Simulation summary

NaAg₃O₂ in Ibam / DFT-r2SCAN / net magnetization 0.00 μ_B/atom
CsCl-type VRu / DFT-PBE / net magnetization 0.29 μ_B/atom